Computed values

Task: estimate the BEEF-vdW result for NaBH$_{4}$ in P4$_{2}$/nmc, No. 137.
Answer: polycrystalline shear modulus G 9.79 GPa, aggregate Young's modulus 25.1 GPa and effective isotropic Poisson ratio 0.281

Q: What does PBE0 give for Cr$_{23}$C$_{6}$ in Fm$\bar{3}$m, No. 225?
A: The calculated lowest direct bandgap is 0.56 eV.